{"formula": "amorphous InGaZnO4 generated with a cooling rate of 270 K/ps", "case": "Zn atom (bonded to 4 O; 3.73 Å from the defect) at an O vacancy holding one H (charge +1; as H on metal; the missing O was bonded to 2 In and 2 Ga; nearest metals Ga at 1.9 Å, In at 2.2 Å, Ga at 2.6 Å, In at 2.8 Å and In at 3.5 Å)", "xc": "r2SCAN", "remark": "such values missed their lab check; a learned potential made the glass; the sign means little, as η is near 1", "quadrupole coupling C_Q of ⁶⁷Zn [MHz]": -13.0, "field-gradient asymmetry η": 1}